inverse perovskite Sc3InN; DFT (LDA); density of states within about 0.4 eV of the Fermi level 0.444 states/eV per atom
Cd2ZrO4 in Imma; DFT (LDA); formation energy -2.31 eV per atom